{"formula": "Lu2IrCo", "sg": "P4/mmm", "case": "at 5 GPa", "xc": "r2SCAN", "atomic volume [Å^3/atom]": 18}